[DFT (PBEsol)] Pd2AuSn2 (P3m1), at 3 GPa: mean density of states in a window of roughly ±0.2 eV centred on EF = 0.357 states/eV per atom
[TM] AgBS2 (C2/m): mean density of states in a window of roughly ±0.2 eV centred on EF = 0.334 states/eV per atom
[rSCAN] Ti3In (I4/mmm), +2% uniaxial strain along [001]: mean density of states in a window of roughly ±0.2 eV centred on EF = 0.823 states/eV per atom, ⟨vF⟩ = 2.733 10⁵ m/s
[hybrid DFT (HSE06)] InGa3P2Sb2 (P3m1), +3% biaxial strain parallel to (0001): mean density of states in a window of roughly ±0.2 eV centred on EF = 0.026 states/eV per atom, energy difference ΔE with respect to the unstrained lattice = 19.69 meV per atom, average of the two in-plane principal stresses (tension taken as positive) = 3.845 GPa
[r2SCAN+SOC] Cu3In2 (P-3m1): mean density of states in a window of roughly ±0.2 eV centred on EF = 0.231 states/eV per atom
[PBEsol+SOC] BaPd2Sn (R-3m): mean density of states in a window of roughly ±0.2 eV centred on EF = 0.609 states/eV per atom
[DFT (r2SCAN)] Ti3Cu (Fm-3m), in the unit cell of Ti3Ir (remark: doubtful: the cells may be in different spin or electronic states, so their differences needn't come from the stated change): mean density of states in a window of roughly ±0.2 eV centred on EF = 1.010 states/eV per atom, ⟨vF⟩ = 2.022 10⁵ m/s
[EV93] CGe7 (Pmm2): mean density of states in a window of roughly ±0.2 eV centred on EF = 0.046 states/eV per atom
[optB88-vdW] Co2Ge2STe3 (R3m): mean density of states in a window of roughly ±0.2 eV centred on EF = 0.575 states/eV per atom
[DFT (r2SCAN)] RbSrMg4 (F-43m) (remark: doubtful): mean density of states in a window of roughly ±0.2 eV centred on EF = 0.771 states/eV per atom
[M06-SX] SnGe3C2 (P3m1), at 2.5 GPa: mean density of states in a window of roughly ±0.2 eV centred on EF = 0.105 states/eV per atom
[OFR2] V4InSnC2 (P-6m2): mean density of states in a window of roughly ±0.2 eV centred on EF = 0.727 states/eV per atom
[WC] TiPtZn (P-3m1): mean density of states in a window of roughly ±0.2 eV centred on EF = 0.385 states/eV per atom
[DFT (r2SCAN)] Nb2Cu (Fmmm): mean density of states in a window of roughly ±0.2 eV centred on EF = 0.721 states/eV per atom, ⟨vF⟩ = 4.662 10⁵ m/s
[MN15-L] ScAgSn (P63mc): mean density of states in a window of roughly ±0.2 eV centred on EF = 0.215 states/eV per atom
[DFT (r2SCAN)] Li3Te (Pm-3m): mean density of states in a window of roughly ±0.2 eV centred on EF = 0.158 states/eV per atom, isotropically averaged Drude plasma energy = 3.821 eV, ρ0λ averaged over transport directions = 27.34 10⁻¹⁶ Ω m²